First-principles data

We ran r2SCAN+rVV10 on hexafluoroacetylacetone (enol) adsorbed on bare β-Si3N4(0001) (coverage 0.67 per nm², reacted: split into C5HO2F6 (on N and Si) and H (on N), 1 O-H bond opened) (remark: not checked against measurements; the surface is metastable, as it has a lower form; other products may be lower) and found that its adsorption energy with surface reaction, referenced to the gas-phase molecule (exothermic negative) is -8.07 eV.

When CoFe [Pm-3m] (in shear on (112) along [-1-11], other stresses relaxed) is calculated with r²SCAN (remark: the same calculation in PBEsol missed its lab check), the ideal shear strength (ISS) taken as the first peak in true stress is 12.3 GPa.

We ran DD-r2SCAN on Pt_Si-Te_Si in Si (μ_tot(q = +1) = 1 μB, μ_tot(q = 0) = 0 μB) (remark: the spin is unsure; such values missed their lab check) and found that its emission FWHM at 0 K for electron capture in charge state +1 is 0.10 eV and its PL band width W(0 K) for hole capture by the 0 state is 0.11 eV.

When a primary knock-on oxygen atom in InGaZnO₄ (layered Ga/Zn-ordered structure (b < a < c), PKA bonded to 2 Ga and 2 Zn, 182-atom supercell at 0 K, recoil along [0.54 1 0.46], 52° from aiming at a bonded neighbour, passing 1.1 Å from the In atom 4.6 Å ahead, one trajectory after a 14.3 eV recoil) is calculated with r²SCAN (remark: not checked against measurements), the stored energy of the relaxed damage is 5.73 eV.